Computed values

formula  space group  system  functional  remark  result
bare W(110) surface  -  MoOCl4 adsorbed on a full inhibitor layer of ethanol (bound by EtOH → C2H5O* + ½ H2; 6.7 per nm²), supercell area of 1.48 nm²  transition-state theory on rev-vdW-DF2//r²SCAN+rVV10  not checked against measurements; each molecule is taken to wait as the bound ion; the adsorbed precursor is ionized, so this holds only at about one per cell; with estimated vibrations  Arrhenius activation energy of molecular desorption (400 °C) 1.76 eV; log10 of the rate constant of molecular desorption in s⁻¹ (250 °C) -0.4; log10 of the rate constant of molecular desorption in s⁻¹ (400 °C) 3.4; log10 of the rate constant of molecular desorption in s⁻¹ (550 °C) 5.8
amorphous In-Ga-Zn oxide (In:Ga:Zn = 2:1:1)  -  O atom (neighbours Ga at 1.84 Å (which has 4 O), In at 2.13 Å (6 O), In at 2.19 Å (6 O); 2.58 Å from the defect) at interstitial H (charge -1; as H on metal; nearest metals In at 1.8 Å, Ga at 2.6 Å, Zn at 2.7 Å, Zn at 2.7 Å and In at 2.7 Å)  HSE06 on r²SCAN geometries  such values missed their lab check; a learned potential made the glass; usually not the lowest form at this charge; includes a lasting rearrangement of the glass  quadrupole coupling C_Q of ¹⁷O 4.67 MHz; field-gradient asymmetry η 0.78
amorphous SiO2 with 4.1 OH per nm²  -  C atom (in C8H18N2W; bonded to N and 3 C; one of 2 alike) of the adsorbed product of the step O-H* + O-W(NtBu)2(NMe2)* → (O)2W(NtBu)2* + HNMe2 (earlier: W(NtBu)2(NMe2)2 binds at O-H and loses NMe2 as HNMe2), coverage 0.69 per nm²  PBEsol ΔSCF on r²SCAN+rVV10 geometries  its lab check passed, but had no case like this; one small patch, and a learned potential made the glass; the surface is metastable, as it has a lower form; the product may have lower forms  core-level C 1s binding energy (from the vacuum level of the adsorbate-free surface, calibrated to one measured line) 291.10 eV
Al  Fm-3m  extrinsic stacking fault on (111)  PBEsol on r²SCAN geometries  not checked against measurements  fault energy 120 mJ/m²
silicon  -  substitutional Te, μ_tot(q = +2) = 0 μB, μ_tot(q = +1) = 1 μB  DD-r²SCAN  such values missed their lab check  relaxation energy (charge +2, from the geometry of charge +1) 0.03 eV; Huang Rhys factor (charge +2, from the geometry of charge +1) 0.80; effective phonon energy (charge +2, along the +2/+1 configuration coordinate) 38 meV; relaxation energy (charge +1, from the geometry of charge +2) 0.03 eV; Huang Rhys factor (charge +1, from the geometry of charge +2) 0.80; effective phonon energy (charge +1, along the +2/+1 configuration coordinate) 37 meV
amorphous phase of InGaZnO4  -  reaction In-O + H2O → In-OH + H-O of one molecule with one In-O bond, for a single typical 2.19 Å bond, target In 6-fold coordinated by O, leaving O 4-fold by In at 108°, 112° and 139° to the bond  r²SCAN+rVV10  a learned potential made the glass; other bonds change too  zero-point correction to the energy of the molecule beside the bond before it reacts (relative to the free gas and the empty glass) 0.10 eV
isolated neutral K–Rb diatomic system  -  lowest state found, referenced to the free atoms  scalar-relativistic CCSD(T)  not checked against measurements  interaction energy (1.5 Å apart) 27.71 eV; interaction energy (1.6 Å apart) 20.25 eV; interaction energy (1.8 Å apart) 10.74 eV; interaction energy (2 Å apart) 5.652 eV; interaction energy (2.2 Å apart) 2.976 eV; interaction energy (2.4 Å apart) 1.565 eV
the aqueous oxidation of the Si-C bond of SiF3-CH3 (a cluster model of a low-k organosilicate) by H2SO5  -  3 further explicit waters, etchant at 1 mol/L, its parts already together, multistep oxidation  ωB97M-V/SMD//B3LYP-D4  this method missed its lab check; B3LYP-D4 and ωB97M-V disagree, so the saddle may be misplaced; probably too high, as this functional overestimates saddles with a long O-O bond  Gibbs energy barrier at 25 °C (largest rise from the reactants or any minimum reached first) 158.6 kJ/mol; log10 of the Eyring rate per bond in s⁻¹ (25 °C, 1 mol/L of preassociated etchant) -15.0
copper  Fm-3m, cubic  S_Cu at the (111) CTB  r2SCAN  -  Bader charge of S (on the site nearest the fault plane) -0.75 e; distance from S to its nearest atom (on the site nearest the fault plane) 2.56 Å; Bader charge of S (far from the fault) -0.75 e; distance from S to its nearest atom (far from the fault) 2.557 Å; relaxation volume (far from the fault) 4.0 Å³
an isolated pair of neutral Cr and La atoms  -  lowest electronic state found, head-on collision, by centre-of-mass energy  scalar-relativistic MP2  not checked against measurements; far from CCSD(T), as second order isn't enough  distance of closest approach (at 10 eV) 1.480 Å; distance of closest approach (at 30 eV) 1.314 Å
gallium nitride  -  Ag diffusing interstitially, path: the lowest for long-range travel within one plane, charge +1  HSE06  a rival form or path lies close; not checked against measurements  lowest principal value of the saddle's elastic dipole less the ground state's orientation average (positive if it expands the crystal) -3.7 eV; middle principal value of the saddle's elastic dipole less the ground state's orientation average (positive if it expands the crystal) 1.2 eV; highest principal value of the saddle's elastic dipole less the ground state's orientation average (positive if it expands the crystal) 2.8 eV
reaction O2* → 2 O* on Ir(111) precovered with 1.9 (MeCp) per nm²  -  A = 1.61 nm²  harmonic transition-state theory on r²SCAN+rVV10//rev-vdW-DF2  the same calculation in rev-vdW-DF2 missed its lab check on clean surfaces' barriers  log10 of the forward rate constant in s⁻¹ (200 °C) 11.3; log10 of the forward rate constant in s⁻¹ (300 °C) 11.6; log10 of the forward rate constant in s⁻¹ (400 °C) 11.9; log10 of the backward rate constant in s⁻¹ (300 °C, per site at unit coverages) -10.1